DFT results

formula	case	theory	remark	result
near-interface Zn-O bond in amorphous Al2O3/ZnO(11-20)	0.1 Å into the ZnO from interface 1, total charge 0, reaction: Zn-O + H2 → Zn-H + H-O	HISS	one path at one site in one model; the reactants have a lower arrangement; not checked against measurements	energy of the initial state relative to the neutral site alone and H2 in the gas 2.37 eV
V_O defect in the interface region of a-La2O3 on a-SiO2	5.9 Å into the amorphous SiO2 from interface 1, total charge 0, reaction: Si-Si + H2 → Si-H + H-Si	HISS	one path at one site in one model; not checked against measurements	energy of the initial state relative to the neutral site alone and H2 in the gas -0.02 eV; energy of the transition state relative to the neutral site alone and H2 in the gas 2.09 eV; energy of the final state relative to the neutral site alone and H2 in the gas -0.73 eV
a regular Hf-O bond near the interface of orthorhombic Hf0.5Zr0.5O2(100) on amorphous Al2O3	0.0 Å into the amorphous Al2O3 from interface 1, total charge 0, reaction: among the atoms of Hf-O + H2, a step that breaks Hf-O and H-H and forms Zr-H, Al-H and O-H	hybrid DFT (HSE06)	one path at one site in one model; not checked against measurements	energy of the initial state relative to the neutral site alone and H2 in the gas 0.37 eV; energy of the final state relative to the neutral site alone and H2 in the gas 0.91 eV
regular Si-N bond near the interface of nitrided SiO2 on Si0.75Ge0.25(110) strained to Si	0.2 Å into the amorphous SiO2 from interface 1, total charge 0, reaction: Si-N + H2 → Si-H + H-N	DFT (r2SCAN)	one path at one site in one model; may include a change elsewhere in the stack; not checked against measurements	energy of the initial state relative to the neutral site alone and H2 in the gas 1.15 eV; energy of the transition state relative to the neutral site alone and H2 in the gas 2.16 eV; energy of the final state relative to the neutral site alone and H2 in the gas 0.31 eV
vacancy on an O site near the interface of SiO2 with polar-face 4H-SiC (structure model 3)	0.6 Å into the amorphous SiO2 from interface 1, the Si face, (0001), of 4H-SiC against SiO2, total charge 0, reaction: Si-Si + H2 → Si-H + H-Si	r2SCAN+rVV10	one path at one site in one model; not checked against measurements	energy of the initial state relative to the neutral site alone and H2 in the gas -0.13 eV; energy of the transition state relative to the neutral site alone and H2 in the gas 2.49 eV; energy of the final state relative to the neutral site alone and H2 in the gas 1.22 eV
normal La-O bond near the interface of a-La2O3 on a-HfO2	0.9 Å into the amorphous HfO2 from interface 1, total charge 0, reaction: La-O + H2 → La-H + H-O	hybrid DFT (HSE06)	one path at one site in one model; the H2 is bound to the site; not checked against measurements	energy of the initial state relative to the neutral site alone and H2 in the gas 1.26 eV; energy of the transition state relative to the neutral site alone and H2 in the gas 1.71 eV; energy of the final state relative to the neutral site alone and H2 in the gas 1.36 eV
vacant O site near the interface of SiO2 on both polar faces of GaN	2.8 Å into the amorphous SiO2 from interface 2, the N face, (000-1), of GaN against SiO2, total charge 0, reaction: Si-Si + H2 → Si-H + H-Si	r2SCAN+rVV10	one path at one site in one model; not checked against measurements	energy of the initial state relative to the neutral site alone and H2 in the gas -0.10 eV; energy of the transition state relative to the neutral site alone and H2 in the gas 1.00 eV; energy of the final state relative to the neutral site alone and H2 in the gas -1.76 eV